{"compound": "InGa4Al3Se8 (indium gallium aluminum selenide)", "space_group": "P3m1", "system": "germanium on the aluminum site (GeAl) (site 1 of 3), 1 of 12 replaced", "method": "PET-OMat-S+D3(BJ) (machine-learned potential)", "substitution energy [eV]": 1.47}
{"compound": "intermetallic TiMo2Pt", "space_group": "P42/mmc", "system": "neutral molybdenum vacancy defect (VMo), 32-atom simulation cell, with respect to the elemental phases", "method": "DFT-PBEsol", "ΔE_f [eV]": 2.40}
{"compound": "Cs2VF6 (cesium vanadium fluoride)", "space_group": "Fm-3m", "system": "antimony on the vanadium site (Sb_V), 1 of 4 replaced", "method": "DFT-PBEsol", "net spin magnetization integrated over the cell [μB]": 4, "largest local magnetic moment (spin contribution) [μB]": 1.075}
{"compound": "intermetallic Ti5RhCo4(110) surface", "space_group": "P4/mmm", "system": "film thickness 8.3 Å", "method": "BEEF-vdW", "magnetic moment per atom [μB per atom]": 0.07}
{"compound": "LaLuO3 (lanthanum lutetium oxide)", "space_group": "P-6m2", "method": "DFT-PBEsol", "C44 [GPa]": 32.17, "ν (Hill average)": 0.341, "longitudinal wave speed c_L in a polycrystal [km/s]": 5.169, "S-wave velocity of the polycrystalline material [km/s]": 2.540, "elastic Debye temperature θ_D [K]": 314.7}
{"compound": "Al4NP3", "space_group": "R3m", "system": "(11-20) surface, 9.2 Å film", "method": "HISS", "calculated minimum vertical band gap [eV]": 2.456}
{"compound": "ordered In0.5Al0.5Se", "space_group": "I4/mcm", "system": "phosphorus on the selenium site (PSe), 1 of 16 replaced", "method": "DFT-r2SCAN", "substitution energy [eV]": 1.73}
{"compound": "cubic BaSnO3", "method": "DFT-r2SCAN", "lattice constant a [Å]": 4.136, "theoretical density [g cm⁻³]": 7.138, "average nearest-neighbor distance [Å]": 2.239, "mean nearest-neighbour (NN) distance of tin for a coordination number of 6 [Å]": 2.068, "observed": "a = 4.11 Å (cubic), density = 7.24 g/cm³"}
{"compound": "BaCdOPo", "space_group": "P63mc", "method": "DFT-HSE06", "lattice constant a [Å]": 4.490, "length of lattice vector c [Å]": 13.60, "theoretical density [g cm⁻³]": 6.641, "average nearest-neighbor distance [Å]": 2.449, "shortest nearest-neighbor distance [Å]": 2.127}
{"compound": "intermetallic NbCo4Ag", "space_group": "F-43m", "method": "r2SCAN+rVV10", "average DOS within approximately ±0.4 eV of the Fermi level [states/eV per atom]": 0.973, "spin polarization near the Fermi level [%]": -49.52, "largest local magnetic moment (spin contribution) [μB]": 1.758}
{"compound": "ScInMnSe3 (scandium indium manganese selenide)", "space_group": "Cmcm", "method": "DFT-HSE06", "remark": "not the ground state; doubtful", "calculated electronic band gap [eV]": 0.41}
{"compound": "Zr3S5Te", "space_group": "P31m", "method": "rVV10", "bulk elastic modulus [GPa]": 33}